{"formula": "InGa₂BP₃Sb", "sg": "Amm2, #38", "xc": "PET-OMat-S (machine-learned potential)", "B0 [GPa]": 70}